Calculated properties

## Ca3PtAg2 (Cmmm)
r²SCAN results
bare intraband plasma frequency ħω_p: 5.22 eV
minimum unscreened plasma energy over polarizations: 5.08 eV
ħω of the lowest plasmon: 10.60 eV
plasmonic figure of merit −ε′/ε″ at 633 nm: 1.1
solar absorptivity of the opaque material: 33 %
visible transmittance T_vis at a film thickness of 10 nm: 46 %

## Ca2Zn3Ga2 (C2/m)
r²SCAN results
bare intraband plasma frequency ħω_p: 5.22 eV
minimum unscreened plasma energy over polarizations: 3.84 eV
ħω of the lowest plasmon: 12.50 eV
plasmonic figure of merit −ε′/ε″ at 633 nm: 0.56
solar absorptivity of the opaque material: 33 %
visible transmittance T_vis at a film thickness of 10 nm: 25 %